Simulation summary

| crystal | symmetry | theory | remark | magnetization M [Bohr magnetons per atom] |
|---|---|---|---|---|
| PdPtSi (palladium platinum silicide) | I4̄m2 | DFT (r2SCAN) | - | 0.00 |
| Mg₂ZnTeS₂ | Cmc2₁ | DFT (r2SCAN) | - | 0.00 |
| SrCaSeS | R3m | r2SCAN+rVV10 | - | 0.00 |
| Mn₁₁CoP₂₃N | P1 | DFT (r2SCAN) | - | 0.02 |
| ordered Ta₀.₅Nb₀.₅ | P4₂/mmc | DFT (r2SCAN) | - | 0.00 |
| KGd3O2NI3 | C2/m | r2SCAN+rVV10 | - | 0.00 |
| KCu3WS4 | P21 | r2SCANh | - | 0.00 |
| BiIrO₄ (bismuth iridium oxide) | P2₁/c | DFT (r2SCAN) | the magnetic order is undecided | 0.00 |
| Be₂Al₃PN₆ | P31m | DFT (r2SCAN) | - | 0.00 |
| D022 TaNi₃ | I4/mmm | DFT (r2SCAN) | - | 0.00 |
| RbGaTe2 | I4/mcm | r2SCAN+rVV10 | - | 0.00 |
| CaZr₂N₃ (calcium zirconium nitride) | P3̄m1 | DFT (r2SCAN) | - | 0.00 |
| LiTl₁₁Pa₄F₃₂ (lithium thallium protactinium fluoride) | Amm2 | PBE0 | - | 0.00 |
| Ti-Nb-Ga-Al compound Ti₂Nb₅Ga₃Al₂₀ | Cmmm | DFT (r2SCAN) | - | 0.00 |
| CuRhO₂ (copper rhodium oxide) | P6₃/mmc | r2SCAN+U | - | 0.00 |
| PbBiScO₆ (lead bismuth scandium oxide) | P4₂nm | r2SCAN+rVV10 | - | 0.00 |
| Pt₂Ge₃ (platinum germanide) | Pnma | DFT (r2SCAN) | - | 0.00 |
| ordered W₀.₅Mo₀.₅S₂ | Pmma | r2SCAN+rVV10 | - | 0.00 |
| CaAsOF₅ | P1 | DFT (r2SCAN) | - | 0.00 |
| RhIr₃GaGe₃ (rhodium iridium gallium germanide) | Pm | DFT (PBEsol) | - | 0.00 |
| Ni5Ge2Bi | P63/mmc | r2SCAN+rVV10 | - | 0.00 |
| Mo-Co-Ga compound Mo₁₆Co₁₆Ga₁₅ | I4̄3m | DFT (r2SCAN) | - | 0.00 |
| Na₂₆Li₂Mg₂₄RhBi₂₅ | P2 | DFT (r2SCAN) | the magnetic order is undecided | 0.01 |
| CsZr₈Si₈Sb₄Te₄ | Cmmm | r2SCAN+rVV10 | - | 0.00 |